HfWNb2O8 (Cmm2, No. 35) was studied in PBEsol+U, where its near-Fermi-level density of states (DOS, window half-width ≈ 0.4 eV) equals 0.425 states/eV per atom. Within TPSS, Hf2TaNi2Si3 (Cm, No. 8) (-2.4% equibiaxial strain in (001)) is found to have a near-Fermi-level density of states (DOS, window half-width ≈ 0.4 eV) of 0.419 states/eV per atom. FeNbTe4 (Pm) (+3% biaxial strain in the (001) plane, other dimensions held) was studied in rev-vdW-DF2, where its near-Fermi-level density of states (DOS, window half-width ≈ 0.4 eV) equals 0.759 states/eV per atom and its direction-averaged in-plane stress σip (positive for tension) equals 3.357 GPa. Within DFT-LDA, LiPdGaCl6 (P-31c, No. 163) (remark: doubtful: a missing or small moment may come from starting with too little spin, or none) is found to have a near-Fermi-level density of states (DOS, window half-width ≈ 0.4 eV) of 0.497 states/eV per atom. Within DFT-LDA, GeSi3C3Sn (P3m1, No. 156) (pressurized to 4 GPa) is found to have a near-Fermi-level density of states (DOS, window half-width ≈ 0.4 eV) of 0.155 states/eV per atom. MnFePtNi9 (P3m1, No. 156) was studied in optB88-vdW, where its near-Fermi-level density of states (DOS, window half-width ≈ 0.4 eV) equals 1.127 states/eV per atom, its spin polarization P close to the Fermi level equals -41.64 % and its max. atomic spin moment ms equals 3.444 Bohr magnetons. Within DFT (PBEsol), Hf2ZrNbO8 (Pmm2, No. 25) (+2% equibiaxial strain in (001)) (remark: doubtful: the average over energy may be far from the value at the Fermi level itself, and can even change the other way) is found to have a near-Fermi-level density of states (DOS, window half-width ≈ 0.4 eV) of 0.248 states/eV per atom. CoPdNi2Si8 (Cm, No. 8) (+1.6% equibiaxial strain in (010)) was studied in DFT-LDA, where its near-Fermi-level density of states (DOS, window half-width ≈ 0.4 eV) equals 0.244 states/eV per atom. Within DFT-LDA, W3VS8 (Pmm2, No. 25) (+0.8% [100] uniaxial strain) is found to have a near-Fermi-level density of states (DOS, window half-width ≈ 0.4 eV) of 0.234 states/eV per atom. Within WC, Pt3Pd4NiSi8 (Pm, No. 6) (+1.5% [100] uniaxial strain) is found to have a near-Fermi-level density of states (DOS, window half-width ≈ 0.4 eV) of 0.255 states/eV per atom. Within DFT (PBE), ordered Ta0.5Nb0.5Al3 (C2/m, No. 12) (ordered, space group C2/m, 83% unlike pairs) is found to have a near-Fermi-level density of states (DOS, window half-width ≈ 0.4 eV) of 0.162 states/eV per atom. Within WC, GaAl7As8 (C2/m) (-2.25% uniaxial strain along [100]) is found to have a near-Fermi-level density of states (DOS, window half-width ≈ 0.4 eV) of 0.205 states/eV per atom. Nb3CS2 (P-3m1) was studied in DFT (PBE), where its near-Fermi-level density of states (DOS, window half-width ≈ 0.4 eV) equals 0.710 states/eV per atom. Within DFT (PBEsol), ordered NiGe0.25Si0.75 (P21, No. 4) (-3% equibiaxial strain in (001)) is found to have a near-Fermi-level density of states (DOS, window half-width ≈ 0.4 eV) of 0.270 states/eV per atom, a strain energy per atom of 8.697 meV per atom and a direction-averaged in-plane stress σip (positive for tension) of -2.875 GPa. Ga3B3N4P2 (P3m1, No. 156) was studied in rev-vdW-DF2, where its near-Fermi-level density of states (DOS, window half-width ≈ 0.4 eV) equals 0.236 states/eV per atom. Fe3CoPdNi7 (Pmm2) (-0.75% biaxial strain in the (001) plane) was studied in DFT (PBEsol), where its near-Fermi-level density of states (DOS, window half-width ≈ 0.4 eV) equals 0.832 states/eV per atom, its spin polarization P close to the Fermi level equals -56.25 %, its max. atomic spin moment ms equals 2.920 Bohr magnetons, its strain energy per atom equals 1.180 meV per atom and its direction-averaged in-plane stress σip (positive for tension) equals -2.140 GPa. Ba2Fe4S3Se3 (Amm2, No. 38) was studied in optB88-vdW (remark: doubtful), where its near-Fermi-level density of states (DOS, window half-width ≈ 0.4 eV) equals 0.662 states/eV per atom. Fe3C (Pnma) (+1.5% biaxial strain in the (100) plane) was studied in r2SCAN meta-GGA, where its near-Fermi-level density of states (DOS, window half-width ≈ 0.4 eV) equals 0.614 states/eV per atom, its spin polarization P close to the Fermi level equals -43.57 % and its max. atomic spin moment ms equals 2.293 Bohr magnetons. Within DFT-LDA, Pd2Ni5 (R-3m, No. 166) (ferromagnetic) (remark: doubtful: the average over energy may be far from the value at the Fermi level itself, and can even change the other way) is found to have a near-Fermi-level density of states (DOS, window half-width ≈ 0.4 eV) of 1.518 states/eV per atom. Ba2AuInCl8 (P4mm, No. 99) (pressurized to 2 GPa) was studied in PBE+D3(BJ) (remark: doubtful), where its near-Fermi-level density of states (DOS, window half-width ≈ 0.4 eV) equals 0.188 states/eV per atom. Within revPBE, NbMoN2 (Cm) (-2% biaxial strain in the (001) plane) is found to have a near-Fermi-level density of states (DOS, window half-width ≈ 0.4 eV) of 0.372 states/eV per atom. Within DFT (PBEsol), a free-standing 2D crystal of tungsten telluride is found to have a near-Fermi-level density of states (DOS, window half-width ≈ 0.4 eV) of 0.224 states/eV per atom. Within DFT (PBE), CuCo2Se4 (Fd-3m) (on the lattice of CuCo2S4) is found to have a near-Fermi-level density of states (DOS, window half-width ≈ 0.4 eV) of 0.371 states/eV per atom. Ga3P2Sb (P2/m, No. 10) was studied in DFT-LDA, where its near-Fermi-level density of states (DOS, window half-width ≈ 0.4 eV) equals 0.477 states/eV per atom. Within PBE+U, Ag2Mn3VO8 (R-3m, No. 166) is found to have a near-Fermi-level density of states (DOS, window half-width ≈ 0.4 eV) of 0.193 states/eV per atom, a spin polarization P close to the Fermi level of 99.59 % and a max. atomic spin moment ms of 3.591 Bohr magnetons. Within DFT (PBE), ordered Sn3.5Ge1.5C2 (R3m, No. 160) (pressurized to 3 GPa) is found to have a near-Fermi-level density of states (DOS, window half-width ≈ 0.4 eV) of 0.303 states/eV per atom. MgCo3Ni3Sn6 (Cmm2, No. 35) (-1.6% equibiaxial strain in (001)) was studied in DFT (PBE), where its near-Fermi-level density of states (DOS, window half-width ≈ 0.4 eV) equals 0.574 states/eV per atom, its spin polarization P close to the Fermi level equals -5.77 % and its max. atomic spin moment ms equals 0.601 Bohr magnetons. Pb3Si5C4Ge4 (Pm) was studied in DFT (PBE), where its near-Fermi-level density of states (DOS, window half-width ≈ 0.4 eV) equals 0.314 states/eV per atom. Nb3AlC2 (P63/mmc, No. 194) (-1% equibiaxial strain in (0001)) was studied in DFT (PBEsol), where its near-Fermi-level density of states (DOS, window half-width ≈ 0.4 eV) equals 0.260 states/eV per atom, its strain energy per atom equals 3.720 meV per atom and its direction-averaged in-plane stress σip (positive for tension) equals -4.505 GPa. LaMnZn2 (P4/mmm) (spins alternating (100) planes) was studied in PW91, where its near-Fermi-level density of states (DOS, window half-width ≈ 0.4 eV) equals 0.863 states/eV per atom and its max. atomic spin moment ms equals 3.374 Bohr magnetons. Within DFT (PBE), HfTaNbC3 (P-3m1, No. 164) (ordered, space group P-3m1, 0% unlike pairs) is found to have a near-Fermi-level density of states (DOS, window half-width ≈ 0.4 eV) of 0.277 states/eV per atom and a total energy with respect to the P3m1-ordered phase of 17.70 meV per atom. Within r²SCAN+D3(BJ), NbMo2TaS8 (P-6m2, No. 187) (remark: doubtful) is found to have a near-Fermi-level density of states (DOS, window half-width ≈ 0.4 eV) of 0.329 states/eV per atom.